First-principles data

At the HSE06+D3(BJ) level, triclinic H2GaCl5 in P1, no. 1 shows a calculated electronic band gap of 5.87 eV. According to PET-OMat-S+D3(BJ) (machine-learned potential), rhombohedral CsYTe2 in R3m, no. 160 has an elastic modulus C44 of 18.20 GPa, a Poisson's ratio (Voigt–Reuss–Hill average) of 0.264, a longitudinal sound velocity v_l (polycrystalline) of 3.146 km s⁻¹, a transverse elastic wave velocity in the polycrystal of 1.782 km s⁻¹ and a θ_D^el of 175.0 K. At the r2SCAN level, monoclinic BaSr2CaS4 in P2/m, no. 10 shows a lowest optical phonon frequency at Γ (imaginary shown as negative) of 80.86 cm⁻¹, a directionally averaged lattice thermal conductivity κ_L at 300 K of 4.566 W/m-K and a mean phonon thermal conductivity κ_ph at 300 K, excluding phonon-isotope scattering of 4.595 W/m-K. According to r2SCAN, rhombohedral Ge4CuSSe4 in R3m, no. 160 (remark: doubtful: it relaxed to a cell whose proportions differ from the given one's by over 8%; without LO-TO splitting) has a highest Γ-point phonon frequency of 340 cm⁻¹. At the r2SCAN+D3(BJ) level, rhombohedral ordered InSe0.75S0.25 in R3m, no. 160 (+2% biaxial strain in the (0001) plane, other dimensions held) shows an average nearest-neighbor distance of 2.635 Å, a min. S–1NN distance of 2.574 Å and a longest S bond length in the first coordination shell of 2.574 Å. According to PBEsol, rhombohedral CaTaN2 in R-3m, no. 166 (remark: without LO-TO splitting) has a highest Γ-point phonon frequency of 624 cm⁻¹. According to vdW-DF, cubic SrLaCdIn in F-43m, no. 216 has an average DOS within approximately ±0.2 eV of the Fermi level of 0.646 states/eV per atom and a mean Fermi velocity ⟨v_F⟩ of 3.635 10⁵ m/s. According to PBEsol, monoclinic Fr3Cs3H2F4 in C2/m, no. 12 has an ε(0) of 10.6. According to r2SCAN, Rb2HfCl4Br2 in I4/m has an ε(0) of 6.4. At the MACE-MPA-0 (machine-learned potential) level, Ni3Sn in P63/mmc (+1.2% uniaxial strain along [1-100]) shows a lowest optical phonon frequency at Γ (imaginary shown as negative) of 91.07 cm⁻¹. At the r2SCAN+SOC level, Hf2Ta2C3 in I4/mmm shows a volume per atom of 13.2 Å3/atom. According to M06-SX, Li2CdZnP2 in R3m has a calculated lowest direct bandgap of 1.865 eV. At the HSE06 level, RuRh2Al3 in P4/mmm (remark: without LO-TO splitting) shows a highest Γ-point phonon frequency of 405 cm⁻¹. According to LDA, tetragonal AlTlBi2 in I-42d, no. 122 (remark: without LO-TO splitting) has a highest Γ-point phonon frequency of 283 cm⁻¹. At the r2SCAN level, SrMg2AsP in P3m1 (1 + 1 superlattice) shows an electron effective mass of 0.39 m_0. At the vdW-DF-cx level, Al7P4Sb3 in R3m (remark: doubtful: it includes the strain energy of another functional's geometry) shows a formation energy per atom of -0.32 eV atom⁻¹.